{"formula": "vacant O site near the boundary between non-crystalline HfO2 and non-crystalline InGa3Zn2O8", "case": "5.0 Å deep in the a-InGa3Zn2O8 layer measured from interface 1, bonded to 2 Ga and 1 Zn", "xc": "HSE06", "remark": "one site in one model; one charge is only metastable; the glass itself may hold the carrier; includes a wider rearrangement of the stack; a lower structure may be missing; this method missed its lab check", "trap energy E_T − E_V for the +2/0 transition, with respect to the a-InGa3Zn2O8 valence band [eV]": 3.56, "(+2/0) charge transition level below the CBM of amorphous InGa3Zn2O8 [eV]": -0.69, "trap energy E_T − E_V for the +2/0 transition, with respect to the a-HfO2 valence band [eV]": 3.15, "(+2/0) charge transition level below the CBM of amorphous HfO2 [eV]": 2.41}